First-principles data

[DFT-HSE06] Ge4Se3S (space group P-1), Br on the S site (Br_S), an ordered alloy (remark: a further charge may be stable; this method missed its lab check): highest stable charge q = 1 e, minimum stable charge state = 0.00 e
[DFT-HSE06] Al4Sb3As (space group P-43m), interstitial C atom (C_i), an ordered alloy (remark: a lower state may be missing; this method missed its lab check): highest stable charge q = 1 e, minimum stable charge state = -2 e
[DFT-HSE06] ferroelectric LiNbO3 (space group R3c), interstitial Ar (remark: the carriers may be the host's own; a lower state may be missing; the guest may have taken a host atom's site; a further charge may be stable; this method missed its lab check): highest stable charge q = 4 e, minimum stable charge state = 0.00 e
[r²SCAN with HSE06 band edges] Al3InAs4 (space group P-43m), interstitial Pt atom (Pt_i), an ordered alloy (remark: a lower state may be missing; a charge may not be stable): highest stable charge q = 2 e, minimum stable charge state = -1 e
[DD-RSH-CAM] galena (PbS) (space group Fm-3m), B on S's site (remark: a charge may not be stable; a further charge may be stable; this method missed its lab check): highest stable charge q = 3 e, minimum stable charge state = -3 e
[r²SCAN with HSE06 band edges] luzonite AlGa3As4 (space group P-43m), Fe on the Al site (Fe_Al), an ordered alloy (remark: this method missed its lab check): highest stable charge q = 0.00 e, minimum stable charge state = -1 e
[DD-RSH-CAM] rutile magnesium fluoride, interstitial Pt atom (Pt_i) (remark: a further charge may be stable; a lower state may be missing; the carriers may be the host's own; a charge may not be stable; this method missed its lab check): highest stable charge q = 4 e
[DD-RSH-CAM] ScAl7N8 (space group Cm), Li on Sc's site, an ordered alloy (remark: the carriers may be the host's own; a charge may not be stable; a further charge may be stable): highest stable charge q = 4 e
[DFT-HSE06] GaP (gallium phosphide), Rh on the Ga site (Rh_Ga): highest stable charge q = 1 e, minimum stable charge state = -2 e
[r²SCAN with HSE06 band edges] MgZn3Se4 (space group P-43m), Sc on Mg's site, an ordered alloy (remark: a further charge may be stable; this method missed its lab check): highest stable charge q = 1 e, minimum stable charge state = 0.00 e
[DD-RSH-CAM] CdMg3Te4 (space group P-43m), interstitial Au atom (Au_i), an ordered alloy (remark: a lower state may be missing; this method missed its lab check): highest stable charge q = 1 e, minimum stable charge state = -1 e
[DFT-HSE06] Al2SbAs (space group P-4m2), K on Al's site, an ordered alloy (remark: a further charge may be stable): highest stable charge q = 1 e, minimum stable charge state = -2 e
[r²SCAN+rVV10 with HSE06 band edges] AlIn3As4 (space group P-43m), interstitial Fe atom (Fe_i), an ordered alloy (remark: a lower state may be missing; a further charge may be stable): highest stable charge q = 2 e, minimum stable charge state = 0.00 e
[DFT-HSE06] ceria (CeO2) (space group Fm-3m), interstitial B atom (B_i) (remark: a lower state may be missing; a further charge may be stable; this method missed its lab check): highest stable charge q = 3 e, minimum stable charge state = 0.00 e
[r²SCAN+rVV10 with HSE06 band edges] rhombohedral antimony telluride, K on the Sb site (K_Sb) (remark: a further charge may be stable; this method missed its lab check): highest stable charge q = 0.00 e, minimum stable charge state = -2 e
[r²SCAN with HSE06 band edges] Zn4SeS3 (space group P-43m), Sn on Se's site, an ordered alloy (remark: a further charge may be stable): highest stable charge q = 4 e, minimum stable charge state = -2 e
[r²SCAN+rVV10 with HSE06 band edges] Bi3SbTe6 (space group R-3m), interstitial B, an ordered alloy (remark: a lower state may be missing; a further charge may be stable; this method missed its lab check): highest stable charge q = 3 e, minimum stable charge state = 0.00 e
[DFT-HSE06] orthorhombic Sb2Se3 (space group Pnma), interstitial B (remark: a lower state may be missing; this method missed its lab check): highest stable charge q = 3 e, minimum stable charge state = -1 e
[DD-RSH-CAM] MgZnSe2 (space group P-4m2), F on Se's site, an ordered alloy (remark: this method missed its lab check): highest stable charge q = 1 e, minimum stable charge state = -1 e
[DD-RSH-CAM] ZrO2 (zirconia) (space group Pca21), Cu on the Zr site (Cu_Zr) (remark: a further charge may be stable; this method missed its lab check): highest stable charge q = 1 e
[DFT-HSE06] stibnite antimony trisulfide (space group Pnma), Cd on the Sb site (Cd_Sb), on the 4c site with 6 S neighbours at a mean 2.84 Å (remark: not checked against measurements): highest stable charge q = 1 e, minimum stable charge state = -1 e
[DFT-HSE06] Al8SbAs7 (space group F-43m), Au on the Al site (Au_Al), an ordered alloy, on the 16e site with 3 As + 1 Sb neighbours at a mean 2.49 Å: highest stable charge q = 1 e
[DFT-HSE06] Al3InP4 (space group P-43m), Ge on the In site (Ge_In), an ordered alloy (remark: a further charge may be stable; this method missed its lab check): highest stable charge q = 1 e, minimum stable charge state = 0.00 e
[DFT-HSE06] Aurivillius-phase strontium bismuth tantalate (space group Cmc21), Gd on the Ta site (Gd_Ta) (remark: a further charge may be stable): highest stable charge q = 0.00 e, minimum stable charge state = -2 e
[r²SCAN with HSE06 band edges] Pb2ZrTiO6 (PZT 50/50) (space group R3m), Fe on the Ti site (Fe_Ti) (remark: a further charge may be stable; this method missed its lab check): highest stable charge q = 1 e, minimum stable charge state = -2 e
[DFT-HSE06] substitutional F at the S site in a freestanding 2H-WS2 monolayer under a compressive biaxial strain of 2%: highest accessible stable charge state q = 1 e, lowest stable charge state = -1 e
[DFT-HSE06] B-Nb2O5 (space group C2/c), Br on O's site, on the 4e site with 2 Nb neighbours at a mean 1.93 Å (remark: a further charge may be stable; this method missed its lab check): highest stable charge q = 7 e, minimum stable charge state = 0.00 e
[r²SCAN+rVV10 with HSE06 band edges] wurtzite cadmium selenide, Bi on the Se site (Bi_Se) (remark: a charge may not be stable; this method missed its lab check): highest stable charge q = 3 e
[r²SCAN with HSE06 band edges] InAlP2 (space group P-4m2), interstitial Ta (remark: a lower state may be missing; a further charge may be stable): highest stable charge q = 4 e
[r²SCAN+rVV10 with HSE06 band edges] GaAlSb2 (space group P-4m2), Ge on Al's site, an ordered alloy (remark: this method missed its lab check): highest stable charge q = 1 e, minimum stable charge state = 0.00 e
[DFT-HSE06] CdTe (cadmium telluride), interstitial Ru atom (Ru_i) (remark: a lower state may be missing; a charge may not be stable; this method missed its lab check): highest stable charge q = 2 e
[r²SCAN with HSE06 band edges] GaAl3P4 (space group P-43m), Co on Al's site, an ordered alloy (remark: this method missed its lab check): highest stable charge q = 1 e, minimum stable charge state = -1 e